r²SCAN gives a Zn atom (bonded to 5 O; 3.54 Å from the defect) at interstitial H (charge -1; as H on metal; nearest metals Zn at 1.6 Å, Zn at 1.7 Å, Ga at 2.7 Å, Zn at 3.1 Å and In at 3.1 Å) in a-InGaZnO4 at a low density of 5.24 g/cm³ (remark: not checked against measurements; a learned potential made the glass; usually not the lowest form at this charge; without the cell's charged background, about 0.2 eV higher per unit of positive charge; with the core hole its sign may differ) a Zn 1s binding energy shift without final-state effects, relative to the Zn average in the defect-free film of -0.30 eV and a ΔEB(Zn 1s, initial state) with respect to the same site in the defect-free cell of 0.09 eV.